At the r2SCAN meta-GGA level, Co₂Ni₁₄Si₁₆C in #1 (non-spin-polarized) shows a theoretical density of 6.00 g/cm³, an atomisation energy per atom of 5.12 eV atom⁻¹ and an electronic DOS g(E_F) of 0.269 per eV per atom.

At the r2SCAN meta-GGA level, HeSr₃Al₂O₆ in #139 shows a theoretical density of 4.81 g/cm³, a decomposition energy (negative if stable) of 98 meV per atom and an atomisation energy per atom of 5.31 eV atom⁻¹.

At the r2SCAN meta-GGA level, Ag₁₇In₉ in #8 shows a theoretical density of 9.59 g/cm³, a decomposition energy (negative if stable) of 8 meV per atom, an atomisation energy per atom of 2.76 eV atom⁻¹ and an electronic DOS g(E_F) of 0.21 per eV per atom.

According to r²SCAN+rVV10, Sc₃RuSi₃ in #62 has a theoretical density of 4.47 g/cm³, a decomposition energy (negative if stable) of -5 meV per atom, an atomisation energy per atom of 5.75 eV atom⁻¹ and an electronic DOS g(E_F) of 0.44 per eV per atom.

At the r2SCAN meta-GGA level, La₃InTe₆ in #18 shows a theoretical density of 6.34 g/cm³, a decomposition energy (negative if stable) of 10 meV per atom and an atomisation energy per atom of 4.30 eV atom⁻¹.

According to r2SCAN meta-GGA, K₂Sn₂Se₅ in #15 has a theoretical density of 4.28 g/cm³, a decomposition energy (negative if stable) of -5 meV per atom and an atomisation energy per atom of 3.18 eV atom⁻¹.

At the r²SCAN+rVV10 level, YMg₄Pd in #63 shows a theoretical density of 3.60 g/cm³, a decomposition energy (negative if stable) of 34 meV per atom, an atomisation energy per atom of 2.99 eV atom⁻¹ and an electronic DOS g(E_F) of 0.54 per eV per atom.

According to r2SCAN meta-GGA, Fe3Co2Al3 in R3m has a theoretical density of 6.60 g/cm³, a decomposition energy (negative if stable) of 112 meV per atom, an atomisation energy per atom of 4.53 eV atom⁻¹ and an electronic DOS g(E_F) of 0.30 per eV per atom.

According to r2SCAN meta-GGA, Ti₆InBi in #38 has a theoretical density of 6.85 g/cm³, a decomposition energy (negative if stable) of 9 meV per atom, an atomisation energy per atom of 4.28 eV atom⁻¹ and an electronic DOS g(E_F) of 0.75 per eV per atom.

According to r²SCAN+rVV10, CaPrCrO₄ in #36 has a theoretical density of 5.66 g/cm³ and a decomposition energy (negative if stable) of 43 meV per atom.

According to r2SCAN meta-GGA, GeVTe₆ in #5 has a theoretical density of 5.07 g/cm³, a decomposition energy (negative if stable) of 265 meV per atom, an atomisation energy per atom of 2.73 eV atom⁻¹ and an electronic DOS g(E_F) of 0.03 per eV per atom.

According to r2SCAN meta-GGA, BaDy₂Te₄ in #62 has a theoretical density of 6.45 g/cm³ and a decomposition energy (negative if stable) of -32 meV per atom.